DFT results

r²SCAN gives D023 TiAl3 [I4/mmm] a titanium 3d occupation number per atom of 3.2, a titanium 3d band centre (filled states only, Fermi level at zero) of -1.84 eV, an aluminum 3p occupation number per atom of 2.2 and an aluminum 3p band centre (filled states only, Fermi level at zero) of -3.95 eV.

r²SCAN gives Pt4Y2La [No. 71] a lanthanum 5d occupation number per atom of 1.9, a lanthanum 5d band centre (filled states only, Fermi level at zero) of -3.15 eV, a lanthanum 4f occupation number per atom of 0.2, a lanthanum 4f band centre (filled states only, Fermi level at zero) of -2.55 eV, an yttrium 4d occupation number per atom of 1.9 and an yttrium 4d band centre (filled states only, Fermi level at zero) of -2.84 eV.

r²SCAN predicts that Ni4Hf3Sb2As2 [No. 121] has an antimony 5p occupation number per atom of 3.7, an occupied Sb 5p band centre relative to the VBM of -3.67 eV, an arsenic 4s occupation number per atom of 1.6, an occupied As 4s band centre relative to the VBM of -11.21 eV, an arsenic 4p occupation number per atom of 3.9 and an occupied As 4p band centre relative to the VBM of -3.23 eV.

r²SCAN predicts that SrP6N12H4 [No. 42] has a phosphorus 3p occupation number per atom of 1.5, an occupied P 3p band centre relative to the VBM of -6.66 eV, a nitrogen 2p occupation number per atom of 4.4, an occupied N 2p band centre relative to the VBM of -3.48 eV, a hydrogen 1s occupation number per atom of 0.4 and an occupied H 1s band centre relative to the VBM of -7.20 eV.